Sb4As2Se3 in P-3m1 | r2SCAN+rVV10 | calculated density: 5.96 g/cm^3 | energy relative to the most stable decomposition products: 24 meV atom⁻¹ | atomization energy per atom: 2.97 eV atom⁻¹ | density of states at the Fermi energy: 0.08 per eV per atom
Ni16GeSi15O48 in P1, #1 | r2SCAN+U | calculated density: 4.23 g/cm^3 | energy relative to the most stable decomposition products: 27 meV atom⁻¹
pyrochlore V2Ho2O7 | DFT (r2SCAN) | calculated density: 7.32 g/cm^3 | energy relative to the most stable decomposition products: 50 meV atom⁻¹
Sn2ZnY in P4/nmm, #129 | DFT (r2SCAN) | calculated density: 7.00 g/cm^3 | energy relative to the most stable decomposition products: 32 meV atom⁻¹ | atomization energy per atom: 3.51 eV atom⁻¹ | density of states at the Fermi energy: 0.39 per eV per atom
W5CrY36O72 in P-1, #2 | DFT (r2SCAN) | calculated density: 5.77 g/cm^3 | energy relative to the most stable decomposition products: 15 meV atom⁻¹ | atomization energy per atom: 7.06 eV atom⁻¹
Pt2GeBi3 in Pm, #6 | DFT (r2SCAN) | calculated density: 12.26 g/cm^3 | energy relative to the most stable decomposition products: 45 meV atom⁻¹ | atomization energy per atom: 3.94 eV atom⁻¹ | density of states at the Fermi energy: 0.29 per eV per atom
Sr4Ca3Al5 in P63/mmc | r2SCAN+rVV10 | calculated density: 2.68 g/cm^3 | energy relative to the most stable decomposition products: 166 meV atom⁻¹ | atomization energy per atom: 2.83 eV atom⁻¹ | density of states at the Fermi energy: 0.58 per eV per atom
Bi3GeS6 in Cmc21, #36 | r2SCAN+rVV10 | calculated density: 5.92 g/cm^3 | energy relative to the most stable decomposition products: 100 meV atom⁻¹ | atomization energy per atom: 3.35 eV atom⁻¹ | density of states at the Fermi energy: 0.42 per eV per atom
V7MnSr16O32 in Pmmm, #47 | r2SCAN+U | calculated density: 5.20 g/cm^3
VSr8Ba23O32 in P4/mmm, #123 | r2SCAN0 | calculated density: 5.82 g/cm^3 | energy relative to the most stable decomposition products: 59 meV atom⁻¹
wurtz-stannite MgCu2SiS4 | r2SCAN+rVV10 | calculated density: 3.47 g/cm^3 | energy relative to the most stable decomposition products: 8 meV atom⁻¹ | atomization energy per atom: 4.24 eV atom⁻¹; vs lab value: density 3.392 g/cm³ (orthorhombic, from X-ray cell)
GaCa3N3 in P63/m, #176 | r2SCAN+rVV10 | calculated density: 3.47 g/cm^3 | energy relative to the most stable decomposition products: -5 meV atom⁻¹ | atomization energy per atom: 4.45 eV atom⁻¹
Bi8Cu3Pr4 in P-42m, #111 | DFT (r2SCAN) | calculated density: 9.69 g/cm^3 | energy relative to the most stable decomposition products: 19 meV atom⁻¹ | density of states at the Fermi energy: 0.30 per eV per atom
SrHfB2O6 in R-3, #148 | DFT (r2SCAN) | calculated density: 5.25 g/cm^3 | energy relative to the most stable decomposition products: -14 meV atom⁻¹ | atomization energy per atom: 6.96 eV atom⁻¹
PtCaGe in Pnma, #62 | DFT (r2SCAN) | calculated density: 8.69 g/cm^3 | energy relative to the most stable decomposition products: -19 meV atom⁻¹ | atomization energy per atom: 4.86 eV atom⁻¹ | density of states at the Fermi energy: 0.41 per eV per atom
Ca2SrO3 in Immm, #71 | DFT (r2SCAN) | calculated density: 4.00 g/cm^3 | energy relative to the most stable decomposition products: 30 meV atom⁻¹ | atomization energy per atom: 5.52 eV atom⁻¹
IrCeSi2 in Cmcm, #63 | DFT (r2SCAN) | calculated density: 8.68 g/cm^3 | energy relative to the most stable decomposition products: 8 meV atom⁻¹ | atomization energy per atom: 6.11 eV atom⁻¹ | density of states at the Fermi energy: 0.90 per eV per atom
SrY2O4 (strontium yttrium oxide) in Pnma, #62 | r2SCAN+rVV10 | calculated density: 5.40 g/cm^3 | energy relative to the most stable decomposition products: -20 meV atom⁻¹ | atomization energy per atom: 6.84 eV atom⁻¹; vs lab value: density 5.28 g/cm³ (ceramic, 298 K, bulk density of sintered sample, 98.8% dense)
hcp scandium | r2SCAN+rVV10 | calculated density: 3.02 g/cm^3 | atomization energy per atom: 4.21 eV atom⁻¹ | density of states at the Fermi energy: 0.833 per eV per atom; vs lab value: density 3.01 g/cm³, cohesive energy 3.93 eV per atom (0 K)
zinc-blende ZnSe in F-43m, #216 | r2SCAN+rVV10 | calculated density: 5.33 g/cm^3 | energy relative to the most stable decomposition products: -494 meV atom⁻¹ | atomization energy per atom: 3.01 eV atom⁻¹; vs lab value: density 5.27 g/cm³ (zincblende), cohesive energy 2.58 eV per atom (heats of formation)
Hf8Cr8ZnAg7S32 in Fmm2, #42 | DFT (r2SCAN) | calculated density: 5.40 g/cm^3 | energy relative to the most stable decomposition products: 22 meV atom⁻¹ | atomization energy per atom: 4.68 eV atom⁻¹ | density of states at the Fermi energy: 0.20 per eV per atom
CrIn2Te4 in P-3m1, #164 | r2SCAN+rVV10 | calculated density: 5.71 g/cm^3 | energy relative to the most stable decomposition products: 38 meV atom⁻¹ | atomization energy per atom: 3.12 eV atom⁻¹ | density of states at the Fermi energy: 0.30 per eV per atom
Sc6Te3Se2 in C2/m, #12 | DFT (r2SCAN) | calculated density: 5.09 g/cm^3 | energy relative to the most stable decomposition products: 130 meV atom⁻¹ | atomization energy per atom: 4.56 eV atom⁻¹ | density of states at the Fermi energy: 0.62 per eV per atom
Zn8Ti7TcN16 in P1 | DFT (r2SCAN) | calculated density: 5.10 g/cm^3 | energy relative to the most stable decomposition products: 45 meV atom⁻¹ | atomization energy per atom: 4.88 eV atom⁻¹